First-principles data

An N atom (in C16H41N4Nb; bonded to 2 C and Nb) of reacted Nb(NtBu)(NEt2)3 (turned into C16H41N4Nb (with H2 from the slab, on O)) on α-cristobalite SiO2 (101) with silanol number αOH = 4.9 nm⁻² (single silanols) (adsorption density 0.61 nm⁻²) was studied in r²SCAN on r²SCAN+rVV10 geometries (remark: other products may be lower), where its ground-state q_Bader(N) equals -1.21 e, its Bader charge of N with the core hole (hole charge included) equals -1.18 e and its screening electrons gained by the adsorbate with the core hole (Bader count, which overstates charge transfer) equals 0.15.

Within r²SCAN, a germanium–nitrogen defect pair (Ge(Al)–N(i)) in AlN (charge 0, atom: N with 1 N at 1.47 Å, 1 Ge at 1.75 Å and 3 Al at 2.03 to 2.12 Å, part of the defect) is found to have a N Bader charge q (ground state) of -1.41 e and a defect-induced change in the Bader charge on nitrogen of 1.00 e.

A surface N atom (bonded to H and Si, and to Si of the adsorbate; donating an H bond to N; level with the adsorbate-free surface's top heavy atom) beside the adsorbed product of the step N-SiH3* + H → N-SiH2* + H2 (earlier: SiH3(NiPr2) binds at N-H and loses NiPr2 as HNiPr2) on β-Si3N4 (0001) facet functionalized with NH2 at 6.0/nm² and NH at 6.0/nm² (adsorption density 0.67 nm⁻²) was studied in r²SCAN on r²SCAN+rVV10 geometries (remark: the product may have lower forms), where its ground-state q_Bader(N) equals -2.00 e and its Bader charge of N with the core hole (hole charge included) equals -1.61 e.